Simulation summary

orthorhombic Pr<sub>3</sub>CuSi<sub>2</sub> (Pnma)
functional: r²SCAN
remark: 4f moments left out
largest atomic moment: 0.21 μB
magnetisation: 0.14 T
size of the spin polarisation at Fermi level: 45 %
lead of parallel spins over the best other order: 11 meV per magnetic atom